First-principles data

tetragonal Ti-Ta-Ru compound TiTaRu₆ in P4/mmm, #123, neutral v_Ru center (next to 8 Ru, 2 Ta and 2 Ti), 32-atom simulation cell
functional: DFT-r2SCAN
mean radial shift ⟨Δr⟩ of the defect's first neighbours (negative if inward): -0.026 angstrom
maximum host-atom displacement: 0.215 angstrom

rhombohedral F₆GeHg in R3̄, #148, neutral Ge_Hg center, 32-atom simulation cell
functional: DFT-r2SCAN
mean radial shift ⟨Δr⟩ of the defect's first neighbours (negative if inward): -0.062 angstrom
maximum host-atom displacement: 0.087 angstrom

GaAlSb2 in C222, neutral Sb vacancy (site 2 of 2), 24-atom cell
functional: DFT-r2SCAN
mean radial shift ⟨Δr⟩ of the defect's first neighbours (negative if inward): -0.243 angstrom
maximum host-atom displacement: 0.848 angstrom

orthorhombic manganese iron boride (MnFeB₂) in Amm2, #38, neutral Fe_Mn center, 24-atom simulation cell
functional: DFT-r2SCAN
mean radial shift ⟨Δr⟩ of the defect's first neighbours (negative if inward): -0.002 angstrom
maximum host-atom displacement: 0.008 angstrom

trigonal Pt₂SSe₅Sn in P3m1, #156, neutral v_S center, 36-atom simulation cell
functional: r2SCAN+D3(BJ)
mean radial shift ⟨Δr⟩ of the defect's first neighbours (negative if inward): 0.093 angstrom
maximum host-atom displacement: 0.200 angstrom

rhombohedral ClO₃Tl in R3m, #160, neutral v_Tl center, 35-atom simulation cell
functional: DFT-r2SCAN
mean radial shift ⟨Δr⟩ of the defect's first neighbours (negative if inward): 0.268 angstrom
maximum host-atom displacement: 0.520 angstrom

LaTl2BiSe4 in P2/m, neutral Bi-on-Tl antisite (site 1 of 2), 32-atom cell
functional: DFT-r2SCAN
mean radial shift ⟨Δr⟩ of the defect's first neighbours (negative if inward): -0.205 angstrom
maximum host-atom displacement: 0.230 angstrom

orthorhombic scandium zinc rhodium oxide (ScZnRhO₄) in Imma, #74, neutral v_Zn center, 28-atom simulation cell
functional: DFT-r2SCAN
mean radial shift ⟨Δr⟩ of the defect's first neighbours (negative if inward): 0.114 angstrom
maximum host-atom displacement: 0.138 angstrom

monoclinic platinum palladium sulfide (PtPdS₄) in P2₁/c, #14, neutral v_S center (next to 2 Pt and 1 S), 24-atom simulation cell
functional: r2SCAN+rVV10
mean radial shift ⟨Δr⟩ of the defect's first neighbours (negative if inward): -0.052 angstrom
maximum host-atom displacement: 0.297 angstrom

monoclinic Ti-Bi compound Ti₃Bi in C2, #5, neutral Bi_Ti center (14-fold site), 32-atom simulation cell
functional: DFT-r2SCAN
mean radial shift ⟨Δr⟩ of the defect's first neighbours (negative if inward): 0.077 angstrom
maximum host-atom displacement: 0.398 angstrom

TiIrGe in P-6m2, neutral Ti vacancy, 36-atom cell
functional: DFT-r2SCAN
mean radial shift ⟨Δr⟩ of the defect's first neighbours (negative if inward): -0.038 angstrom
maximum host-atom displacement: 0.135 angstrom

triclinic Re-Al compound Re₄Al₁₁ in P1̄, #2, neutral Re_Al center (site 5 of 6), 30-atom simulation cell
functional: DFT-r2SCAN
mean radial shift ⟨Δr⟩ of the defect's first neighbours (negative if inward): -0.013 angstrom
maximum host-atom displacement: 0.132 angstrom

orthorhombic MnO₈Sb₂Sn in Cmmm, #65, neutral v_Sb center, 24-atom simulation cell
functional: DFT-r2SCAN
remark: not the ground state
mean radial shift ⟨Δr⟩ of the defect's first neighbours (negative if inward): 0.218 angstrom
maximum host-atom displacement: 0.328 angstrom

rhombohedral scandium iridium oxide (Sc₆IrO₁₂) in R3̄, #148, neutral v_O center (3-fold site), 38-atom simulation cell
functional: DFT-HSE06
mean radial shift ⟨Δr⟩ of the defect's first neighbours (negative if inward): 0.152 angstrom
maximum host-atom displacement: 0.506 angstrom

triclinic Al₇As₄P₃ in P1, #1, neutral v_Al center (site 6 of 7), 28-atom simulation cell
functional: DFT-r2SCAN
mean radial shift ⟨Δr⟩ of the defect's first neighbours (negative if inward): -0.017 angstrom
maximum host-atom displacement: 0.117 angstrom

TaNbW6 in P4/mmm, neutral Ta vacancy, 32-atom cell
functional: DFT-r2SCAN
mean radial shift ⟨Δr⟩ of the defect's first neighbours (negative if inward): -0.056 angstrom
maximum host-atom displacement: 0.056 angstrom